Computed values

PBEsol run on Nb3Zn [Pm-3n, no. 223], Ga-on-Zn substitution, 1 in 8 finished: energy of substitution = -0.85 eV
LDA run on ZnPSeS2, neutral Se antisite on the S site in a sheet, 30-atom cell, from the pure elements (remark: doubtful: it includes the strain energy of another functional's geometry) finished: energy of formation = 0.38 eV
BLYP run on zinc aluminum selenide [I-42m, no. 121], (101) surface, 14.6 Å film (remark: doubtful: it includes the strain energy of another functional's geometry) finished: γ_surf = 0.44 J m⁻²
vdW-DF-cx run on HfPt4In [P21/m, no. 11], neutral In antisite on the Hf site, 24-atom cell, from the pure elements (remark: doubtful: it includes the strain energy of another functional's geometry) finished: energy of formation = 2.75 eV